First-principles data

[LDA] lithium metastannate (Cmmm), -1.2% uniaxial strain along [100]: E(ε) − E(0) = 1.256 meV per atom, tension-positive uniaxial stress = -3.306 GPa
[MEAM (force field)] α-titanium (P63/mmc), +1.8% shear strain between [0001] and [11-20]: E(ε) − E(0) = 0.750 meV per atom, τ = 0.756 GPa